Simulation summary

1. Ba5Al5Sn [P-6m2], (10-11) surface, ending in half a plane of Ba over Al (out of BaAl) and BaAl: r2SCAN electron work function 2.2 eV
2. scheelite SrWO4 [I41/a], Nd on Sr's site: HSE06 (remark: further charges may be stable; 4f levels left out) E(+/0) - E_VBM 5.17 eV, E_CBM - E(+/0) 0.88 eV
3. YSc5N6 [C2/m], (111) surface, ending in Sc2N2 over Sc2N2, from the bulk band edges: HSE06 EA 3.3 eV
4. As22Ba13Si6Sn8 [I-42m, #121], substitutional Sb impurity at the Sn site (SbSn), at the chemical potential limit most favorable to the defect: r2SCAN+rVV10 with HSE06 band edges (remark: further charges may be stable) defect formation energy E^f for a mid-gap Fermi level 0.38 eV
5. titanium tantalum nitride TiTaN2 [P4/mmm, #123], (100) surface, half a plane of TaN termination above TiN: r2SCAN electron work function 3.0 eV
6. intermetallic LaMg5Ir2 [Immm, #71], (010) surface, 2 Mg termination above LaMgIr2: r2SCAN surface energy γ 0.9 J/m²
7. yttrium gold telluride Y7Au2Te2 [Imm2, #44], (011) surface, Y termination above Y and Te: r2SCAN electron work function 2.8 eV
8. Mg0.625Zn0.375SiN2 [Pna21], random alloy: r2SCAN volume 10 Å3/atom
9. diamond cubic silicon [Fd-3m, #227], H–vacancy defect pair (H_i–V_Si): r2SCAN E(+/0) - E_VBM 0.06 eV, E(0/-) - E_VBM 0.54 eV
10. ZB indium(III) phosphide, H–Be defect pair (H_i–Be_In): HSE06 Eb (positive = bound) for Fermi level at the valence band maximum 0.87 eV, Eb (positive = bound) for Fermi level in the middle of the gap 0.87 eV, Eb (positive = bound) for Fermi level at the conduction band minimum 0.82 eV, Eb (positive = bound) for neutral pair from neutral constituents 2.23 eV
11. pre-perovskite PTO, neutral Pb monovacancy (VPb), Pb-rich: r2SCAN Δμ_tot 0.0 μ_B
12. B2 iron monosilicide, (100) surface, half a plane of Si termination above Fe: r2SCAN surface energy γ 2.5 J/m²
13. CoxFe1−xAl (x = 0.733) [Pm-3m, #221], random substitutional alloy: r2SCAN E_form -0.4 eV/atom
14. CLa8N3 [C2/m, #12]: r2SCAN+rVV10 Js 0.070 T, Fermi-level spin polarization -10 %
15. B2C2Mg [Cmce, #64], antisite B on the C sublattice (BC), Wyckoff site 8f, x = 0, y = 0.08, z = 0.77: r2SCAN with HSE06 band edges (remark: further charges may be stable) unpaired electron count at charge 0 1, unpaired electron count at charge -1 0.00
16. scandium tungsten nitride ScWN3 [R3c, #161], substitutional Zr impurity at the Sc site (ZrSc), host decomposition products as atomic reservoirs: r2SCAN with HSE06 band edges defect formation energy ΔHD,q (q = +1, EF = EV) -1.95 eV, defect formation energy ΔHD,q (q = 0, EF = EV) 0.49 eV